Simulation summary

formula; symmetry; system; method; result; expt.
strontium scandium oxide (SrScO2); Fd-3m, #227; -; r2SCAN; "density 5.08 g/cm³; ΔE vs. competing phases 212 meV atom⁻¹; atomisation energy per atom 5.86 eV/atom; DOS at the Fermi level 0.30 per eV per atom"; -
gamma-CuBr; F-43m; -; r2SCAN; "density 5.28 g/cm³; ΔE vs. competing phases 48 meV atom⁻¹; atomisation energy per atom 2.94 eV/atom"; density 5.137 g/cm³ (γ, 289 K, pycnometry), cohesive energy 2.9 eV per atom
CrHfMg2C2N2; P6_3/mmc, #194; -; r2SCAN; "density 6.40 g/cm³; ΔE vs. competing phases 102 meV atom⁻¹; atomisation energy per atom 5.50 eV/atom; DOS at the Fermi level 0.09 per eV per atom"; -
CoGeMoSe6; P1, #1; -; r2SCAN+rVV10; "density 5.63 g/cm³; ΔE vs. competing phases 47 meV atom⁻¹; atomisation energy per atom 3.90 eV/atom; DOS at the Fermi level 0.20 per eV per atom"; -
Zn3PtO5; P63/mmc; -; r2SCAN; "density 7.53 g/cm³; ΔE vs. competing phases 138 meV atom⁻¹; atomisation energy per atom 3.88 eV/atom; DOS at the Fermi level 0.30 per eV per atom"; -
AgAuO·H2O; P1, #1; spin polarisation off; r2SCAN+rVV10; "density 8.78 g/cm³; atomisation energy per atom 3.47 eV/atom; DOS at the Fermi level 0.065 per eV per atom"; -
B6Se; R-3m, #166; -; r2SCAN; "density 3.59 g/cm³; ΔE vs. competing phases 9 meV atom⁻¹; atomisation energy per atom 5.77 eV/atom"; -
ordered In1.5Al0.5O3; R-3, #148; spin polarisation off; r2SCAN+U; density 6.56 g/cm³; -
AgInI4; I-4; -; r2SCAN; "density 4.67 g/cm³; atomisation energy per atom 2.26 eV/atom"; -
mercury cobalt sulfide (HgCoS2); R3m, #160; -; r2SCAN; "density 6.19 g/cm³; ΔE vs. competing phases 95 meV atom⁻¹; atomisation energy per atom 3.07 eV/atom"; -
aluminum phosphide (Al9P); Pm, #6; -; r2SCAN; "density 2.58 g/cm³; ΔE vs. competing phases 144 meV atom⁻¹; atomisation energy per atom 3.58 eV/atom; DOS at the Fermi level 0.28 per eV per atom"; -
Ba5Mo3Tc2O15; R-3m; -; r2SCAN; "density 7.09 g/cm³; ΔE vs. competing phases 36 meV atom⁻¹; atomisation energy per atom 5.84 eV/atom; DOS at the Fermi level 0.34 per eV per atom"; -